HISS gives a neutral La interstitial in La3W2N6 (I4/mmm) (33-atom cell) a near-Fermi-level density of states (DOS, window half-width ≈ 0.4 eV) of 0.248 states/eV per atom. PBEsol predicts that Au substituting for Ni (site 2 of 3) in Ni5Al (Cmmm) (1 in 30) has a near-Fermi-level density of states (DOS, window half-width ≈ 0.4 eV) of 1.210 states/eV per atom, a spin polarization near the Fermi level of -23.24 %, a cell spin magnetic moment of 6.536 μ_B and a highest spin moment of any atom of 0.273 μ_B. HSE06 predicts that a neutral Ni vacancy (next to 1 Al and 11 Ni) in Ni8Al (I4/mmm) (27-atom cell) has a cell spin magnetic moment of 16.58 μ_B and a highest spin moment of any atom of 0.943 μ_B. PBEsol predicts that a (110) slab of TiNb2CN2 (I4/mmm, tetragonal) (4.3-Å-thick slab) (remark: doubtful) has an E_vac − EF of 3.16 eV. HSE06+D3(BJ) gives Cs substituting for Sr (site 2 of 2) in Sr3Bi2S4Te2 (R-3m) (1 in 9) (remark: doubtful) a cell spin magnetic moment of 1 μ_B. r2SCAN gives a neutral Cu interstitial in Rb2CdCl2Br2 (I4/mmm) (35-atom cell) a maximum change in position of a host atom of 0.530 Å. vdW-DF2 predicts that a (001) slab of VCr2Pt8 (Immm, orthorhombic) (17.3-Å-thick slab) has a near-Fermi-level density of states (DOS, window half-width ≈ 0.2 eV) of 0.837 states/eV per atom, a spin polarization near the Fermi level of 28.04 % and a highest spin moment of any atom of 2.945 μ_B. r2SCAN gives the (0001) surface of La4Zn2In (R-3m) (8.4 Å film) a mean nearest-neighbour distance of 3.231 Å, an extent of the slab's atomic coordinates along the surface normal of 6.479 Å and a shortest interatomic distance d_min of 3.228 Å. r2SCAN predicts that a Nb substitutional on Hf (6-fold site) in Hf3Si2 (P4/mbm, tetragonal) (x_Nb = 8.33%) has an a-axis lattice constant of 6.986 Å, a lattice parameter c of 3.630 Å, a ⟨d⟩ from the doped site to its 6 NNs of 2.719 Å and an atomic volume change ΔΩ/Ω0 of -1.222 %. PBEsol gives Fe2NiP (I-4) a volume of 10.6 Å3/atom. SevenNet-0 (machine-learned potential) gives Cs2CuMnCl6 (I4/mmm, tetragonal) an E_f of -1.41 eV/atom. BEEF-vdW gives a (110) slab of Sc5Co2 (C2/c, monoclinic) (10.8-Å-thick slab) (remark: doubtful: it includes the strain energy of another functional's geometry) a surface formation energy of 1.43 J/m^2. HISS predicts that a (100) slab of K3VO4 (I-42m, tetragonal) (11.1-Å-thick slab) has a calculated minimum direct band gap of 5.023 eV. r2SCAN gives F substituting for O (site 1 of 4) in K2ZnSi2O6 (C2221) (1 in 24) an a-axis lattice constant of 6.444 Å, a b lattice parameter of 9.612 Å, a lattice parameter c of 10.44 Å, a ⟨d⟩ from the doped site to its 2 NNs of 1.838 Å and an atomic volume change ΔΩ/Ω0 of 3.090 %. PBEsol predicts that a neutral Ni vacancy (site 2 of 2) in Ni6InSb (P-6m2) (24-atom cell, from the pure elements) has a defect formation energy of 0.80 eV. HSE06 predicts that Zr5SnSb2 (C2/c, monoclinic) has a near-Fermi-level density of states (DOS, window half-width ≈ 0.4 eV) of 0.595 states/eV per atom. PBEsol gives a (010) slab of Fe2Pt3 (Fdd2, orthorhombic) (6.5-Å-thick slab) a near-Fermi-level density of states (DOS, window half-width ≈ 0.2 eV) of 0.806 states/eV per atom, a spin polarization near the Fermi level of -37.85 % and a highest spin moment of any atom of 3.218 μ_B. r2SCAN gives a neutral Ga monovacancy in GaAlAsSb (P3m1, trigonal) (36 atoms per supercell) a calculated E_LUMO − E_HOMO of 0.000 eV. HISS gives a (10-11) slab of MgPt3Ga3 (R-3, rhombohedral) (11.0-Å-thick slab) (remark: doubtful: it includes the strain energy of another functional's geometry) a surface formation energy of 1.38 J/m^2. PBEsol gives Ge2Si3 (C2/c, monoclinic) a calculated minimum direct band gap of 1.166 eV. HSE06 predicts that GaAlS3 (R32, rhombohedral) has an a-axis lattice constant of 6.086 Å and a lattice parameter c of 16.47 Å. PBEsol gives a (010) slab of Li3TaO4 (C2/m, monoclinic) (6.1-Å-thick slab) an EA of 2.48 eV. MACE-MPA-0 (machine-learned potential) gives a Cu substitutional on Ni in Co2Pd3Ni (Cm, monoclinic) (1/6 substitution) a substitution energy E_sub of -0.06 eV. HSE06 predicts that a (001) slab of K2CdGeSe4 (I-42m, tetragonal) (16.9-Å-thick slab) has an E_vac − E_VBM of 5.73 eV. HSE06 predicts that La2SnO5 (Pbam, orthorhombic) has a volume of 13.5 Å3/atom. r2SCAN predicts that a (100) slab of Sr4SbTe2Cl (I4/mmm, tetragonal) (16.3-Å-thick slab) has a calculated band gap Eg of 1.42 eV. r2SCAN gives a (110) slab of NbNi2Al (P4/mmm, tetragonal) (5.9-Å-thick slab) a mean nearest-neighbour distance of 2.458 Å, an extent of the slab's atomic coordinates along the surface normal of 4.209 Å and a shortest interatomic distance d_min of 2.343 Å. PBEsol predicts that neutral antisite Cr on the Nb sublattice in NbCr (Pm-3m, cubic) (Cr-rich limit, 32-atom supercell) has a defect formation energy of 0.51 eV. PET-OMat-S (machine-learned potential) predicts that PtNi2Ge4 (R-3m, rhombohedral) (remark: without LO-TO splitting) has a maximum zone-center phonon frequency (no LO-TO splitting) of 241 cm-1. HSE12s gives Sn5Se5S (C2/m) a calculated band gap Eg of 0.00 eV. PBEsol gives a (110) slab of Nb2WMo (t ≈ 9 Å, outermost Mo atoms replaced with Cr) a calculated band gap Eg of 0.00 eV. PBEsol gives Li8ZnCdN4 (P2/m, monoclinic) (remark: doubtful) an ε(0) of 10.6.